Simulation summary

inverse spinel NFO (Imma, No. 74) by HSE06 → theoretical E_gap 2.59 eV
MnNb2S4 (Pc) by HSE06+D3 → maximum on-site magnetic moment 4.25 μB, magnetic polarization J 0.00 T, energy advantage of parallel spin alignment over the best alternative arrangement -30 meV per magnetic atom